Computed values

Within DFT-LDA, an In dopant on a Ge site (In_Ge) in a sheet of ordered Sn₀.₅Ge₀.₅Se₂ (25% In) (remark: doubtful) is found to have a total magnetization of the cell of 0.243 Bohr magnetons and a largest local magnetic moment (spin contribution) of 0.020 Bohr magnetons. Within GGA-PBE, a neutral W vacancy (site 1 of 2) in NaLaW2O8 (space group C2) (24-atom cell) (remark: doubtful: it relaxed to a cell whose proportions differ from the given one's by over 8%) is found to have a total magnetization of the cell of 2 Bohr magnetons and a largest local magnetic moment (spin contribution) of 0.423 Bohr magnetons. Within SCAN, a neutral vacancy on the P sublattice (V_P) in high-temperature tetragonal niobium oxide phosphate (28-atom cell) is found to have a total magnetization of the cell of 5 Bohr magnetons and a largest local magnetic moment (spin contribution) of 0.745 Bohr magnetons. Within r²SCAN, a neutral vacancy on the Sb sublattice (V_Sb) in trigonal K₂Sb₂ZrS₆ (space group P3̄) (33-atom cell) (remark: doubtful) is found to have a total magnetization of the cell of 1 Bohr magnetons. A neutral vacancy on the Na sublattice (V_Na) (11-fold site) in hexagonal Na₆PBi (space group P6̄m2) (24-atom cell) was studied in GGA-PBEsol (remark: doubtful), where its total magnetization of the cell equals 0.187 Bohr magnetons and its largest local magnetic moment (spin contribution) equals 0.019 Bohr magnetons. A neutral vacancy on the Ca sublattice (V_Ca) in fluorite calcium fluoride (24-atom cell) was studied in DFT-LDA, where its total magnetization of the cell equals 2 Bohr magnetons and its largest local magnetic moment (spin contribution) equals 0.183 Bohr magnetons. Within PBE+D3(BJ), a neutral vacancy on the Ag sublattice (V_Ag) in cubic Cs₂AgAlCl₆ (space group Fm3̄m) (40-atom cell) (remark: doubtful) is found to have a total magnetization of the cell of 0.006 Bohr magnetons and a largest local magnetic moment (spin contribution) of 0.000 Bohr magnetons. A neutral vacancy on the Cd sublattice (V_Cd) in rhombohedral ordered Cd₀.₅Hg₀.₅Te (space group R3m) (28-atom cell) was studied in PBE0, where its total magnetization of the cell equals 3.998 Bohr magnetons and its largest local magnetic moment (spin contribution) equals 0.250 Bohr magnetons. Within GGA-PBEsol, a neutral Ga vacancy in spinel CdGa2O4 (space group Fd-3m) (28-atom cell) is found to have a total magnetization of the cell of 2.999 Bohr magnetons and a largest local magnetic moment (spin contribution) of 0.358 Bohr magnetons. Within GGA-PBEsol, a neutral vacancy on the N sublattice (V_N) (site 4 of 6) in trigonal Y₄InAlN₆ (space group P3m1) (36-atom cell) (remark: doubtful) is found to have a total magnetization of the cell of 0.402 Bohr magnetons and a largest local magnetic moment (spin contribution) of 0.037 Bohr magnetons. Bi substituting for Mg in diopside (CaMgSi2O6) (space group C2/c) (1 in 4) was studied in PBE+D3, where its total magnetization of the cell equals 1 Bohr magnetons and its largest local magnetic moment (spin contribution) equals 0.883 Bohr magnetons. Within GGA-PBE, a neutral vacancy on the In sublattice (V_In) in rhombohedral InAlPAs (space group R3m) (28-atom cell) (remark: doubtful: the moment doesn't fit the electron count, so bands are partly filled on this k-mesh) is found to have a total magnetization of the cell of 0.782 Bohr magnetons and a largest local magnetic moment (spin contribution) of 0.222 Bohr magnetons. A neutral vacancy on the Se sublattice (V_Se) in trigonal Mo₂S₂SeTe (space group P3m1) (24-atom cell) was studied in DFT-LDA, where its total magnetization of the cell equals 0.066 Bohr magnetons and its largest local magnetic moment (spin contribution) equals 0.018 Bohr magnetons. Neutral H at an interstitial site (Hᵢ) in rhombohedral ordered AlP₀.₅As₀.₅ (space group R3m) (28-atom cell) was studied in r²SCAN, where its total magnetization of the cell equals 1.002 Bohr magnetons and its largest local magnetic moment (spin contribution) equals 0.100 Bohr magnetons. Within GGA-PBEsol, a Sc dopant on a Ca site (Sc_Ca) (site 1 of 2) in monoclinic Ca₃MnO₄ (space group C2/m) (under +0.5% of biaxial strain in the (010) plane ({110} on the underlying cubic axes), 16.7% Sc) is found to have a total magnetization of the cell of 9 Bohr magnetons and a largest local magnetic moment (spin contribution) of 4.236 Bohr magnetons. Within DFT-LDA, a Te dopant on a Cl site (Te_Cl) in wurtzite lithium chloride (1 in 24) is found to have a total magnetization of the cell of 0.998 Bohr magnetons and a largest local magnetic moment (spin contribution) of 0.410 Bohr magnetons. Within PBE+D3(BJ), P substituting for Se (site 2 of 3) in Tl2Ga2SSe3 (space group P3m1) (16.7% P) (remark: doubtful) is found to have a total magnetization of the cell of 0.224 Bohr magnetons and a largest local magnetic moment (spin contribution) of 0.055 Bohr magnetons. Within GGA-PBEsol, a neutral vacancy on the P sublattice (V_P) in monoclinic AgPS₃ (space group C2/m) (30-atom cell) is found to have a total magnetization of the cell of 0.999 Bohr magnetons and a largest local magnetic moment (spin contribution) of 0.146 Bohr magnetons. Within r²SCAN, a neutral vacancy on the Sr sublattice (V_Sr) in trigonal strontium cerate (space group P3m1) (45-atom cell) is found to have a total magnetization of the cell of 2 Bohr magnetons and a largest local magnetic moment (spin contribution) of 0.526 Bohr magnetons. A P dopant on a Se site (P_Se) (site 2 of 5) in trigonal ordered WSe₁.₂₅Te₀.₇₅ (space group P3m1) (20% P) was studied in PBE+D3(BJ) (remark: doubtful), where its total magnetization of the cell equals 0.344 Bohr magnetons and its largest local magnetic moment (spin contribution) equals 0.133 Bohr magnetons. A neutral K vacancy (site 2 of 2) in K4NaCl5 (space group Immm) (30-atom cell) was studied in GGA-PBEsol, where its total magnetization of the cell equals 0.953 Bohr magnetons and its largest local magnetic moment (spin contribution) equals 0.075 Bohr magnetons. An In dopant on a Cd site (In_Cd) (next to 3 S and 1 Se) in trigonal HgCd₂S₂Se (space group P3m1) (25% In) was studied in MS2 (remark: doubtful), where its total magnetization of the cell equals 0.002 Bohr magnetons and its largest local magnetic moment (spin contribution) equals 0.000 Bohr magnetons. A neutral P-on-Mo antisite (P_Mo) in tetragonal MoPO₅ (space group P4/n) (28-atom cell) was studied in r²SCAN, where its total magnetization of the cell equals 3 Bohr magnetons and its largest local magnetic moment (spin contribution) equals 0.891 Bohr magnetons. Within r²SCAN, a neutral Ni-on-Al antisite (Ni_Al) in cubic CoNi₃Al₄ (space group Im3̄m) (32-atom cell) (remark: doubtful) is found to have a total magnetization of the cell of 6.117 Bohr magnetons.